DFT results

hydroxylated monoclinic ZrO$_2$($\bar{1}$11) with 4.5 bridging OH nm⁻², MoO2Br2 adsorbed, 1.33 nm² of surface per supercell
functional: r2SCAN+rVV10
remark: not checked against measurements; includes a rearrangement of the surface; the adsorbed molecule has a nearly broken bond
molecular adsorption energy (negative if bound): -2.69 eV

OH-terminated amorphous SiO$_2$ (4.1 OH nm⁻²), HfI4 adsorbed on a full inhibitor layer of acetic acid (bound by AcOH + OH* → C2H3O2* + H2O; 3.4 per nm²), 1.45 nm² of surface per supercell
functional: ωB97M-V//r2SCAN+rVV10
remark: not checked against measurements; one patch of a glass that a learned potential made; the slab has a lower form
molecular adsorption energy (negative if bound): -1.71 eV

bare TiN(100), bis(ethylbenzene)molybdenum adsorbed on a full inhibitor layer of butylphosphonic acid (bound by BuPO3H2 → PC4H10O3* + ½ H2; 5.6 per nm²), 1.78 nm² cell
functional: r2SCAN+rVV10
remark: not checked against measurements
molecular adsorption energy (negative if bound): -0.51 eV

OH-terminated amorphous HfO$_2$ (6.7 OH nm⁻²), tetrakis(dimethylamido)hafnium adsorbed on a full inhibitor layer of butylphosphonic acid (bound by BuPO3H2 + OH* → PC4H10O3* + H2O; 3.3 per nm²), less one molecule per cell,, 1.19 nm² of surface per supercell
functional: optB88-vdW//r2SCAN+rVV10
remark: not checked against measurements; one patch of a glass that a learned potential made
molecular adsorption energy (negative if bound): -1.27 eV

bare W(110), tetrakis(ethylmethylamido)hafnium adsorbed on a full inhibitor layer of trimethoxy(propyl)silane (bound by Si(nPr)(OMe)3 → SiC5H13O2* + CH2O* + ½ H2; 2.0 per nm²), 1.48 nm² cell
functional: r2SCAN+rVV10
remark: not checked against measurements
molecular adsorption energy (negative if bound): -1.00 eV

bare Cu(111), MoCl5 adsorbed on a full inhibitor layer of butanethiol (bound by BuSH → C4H9S* + ½ H2; 6.1 per nm²), 1.48 nm² cell
functional: rev-vdW-DF2//r2SCAN+rVV10
remark: not checked against measurements; the adsorbed precursor is ionized, so this holds only at about one per cell
molecular adsorption energy (negative if bound): -1.06 eV

pristine Mo(110), Mo(CO)6 adsorbed on a full inhibitor layer of 1,3-dimethylimidazol-2-ylidene (bound by IMe → C5H7N2* + ½ H2; 2.6 per nm²), 1.54 nm² of surface per supercell
functional: optB88-vdW//r2SCAN+rVV10
remark: not checked against measurements; the adsorbed precursor has a lower state, perhaps behind a barrier
molecular adsorption energy (negative if bound): -0.68 eV

clean C54-TiSi$_2$(001) surface, H2O adsorbed on a full inhibitor layer of (dimethylamino)trimethylsilane (bound by SiMe3(NMe2) → SiC3H9* + C2H6N*; 1.3 per nm²), 1.57 nm² of surface per supercell
functional: r2SCAN+rVV10
remark: this method missed its lab check on layers' densities and losses; the slab has a lower form
molecular adsorption energy (negative if bound): -0.69 eV

pristine Ru(0001), tetrakis(dimethylamido)hafnium adsorbed on a full inhibitor layer of benzenethiol (bound by PhSH → C6H5* + S* + ½ H2; 1.9 per nm²), 1.57 nm² of surface per supercell
functional: rev-vdW-DF2//r2SCAN+rVV10
remark: not checked against measurements
molecular adsorption energy (negative if bound): -0.75 eV

amorphous Si$_3$N$_4$ film surface with NH$_2$ and NH site densities of 4.3 and 4.3 nm⁻², respectively, bis(ethylcyclopentadienyl)ruthenium adsorbed on a full inhibitor layer of pivalic acid (bound by tBuCOOH + NH2* → C5H9O2* + NH3; 3.4 per nm²), 1.16 nm² of surface per supercell
functional: rev-vdW-DF2//r2SCAN+rVV10
remark: not checked against measurements; one patch of a glass that a learned potential made; the slab has a lower form
molecular adsorption energy (negative if bound): -0.58 eV

OH-terminated amorphous Al$_2$O$_3$ (7.2 OH nm⁻²), MoO2Cl2 adsorbed on a full inhibitor layer of trichloro(propyl)silane (bound by Si(nPr)Cl3 + H* → SiC3H7Cl2* + HCl; 2.7 per nm²), less one molecule per cell,, 1.11 nm² of surface per supercell
functional: ωB97M-V//r2SCAN+rVV10
remark: not checked against measurements; one patch of a glass that a learned potential made; the slab has a lower form
molecular adsorption energy (negative if bound): -1.13 eV

Cu$_2$O(100) with 5.6 bridging OH per 100 Å² (model for the native oxide on copper), tricarbonyl(trimethylenemethane)ruthenium adsorbed on a full inhibitor layer of butylphosphonic acid (bound by BuPO3H2 + OH* → PC4H10O3* + H2O; 5.6 per nm²), less one molecule per cell,, 1.43 nm² of surface per supercell
functional: HSE06-D3(BJ)//r2SCAN+rVV10
remark: not checked against measurements; the reference layer relaxed to a lower form
molecular adsorption energy (negative if bound): -0.61 eV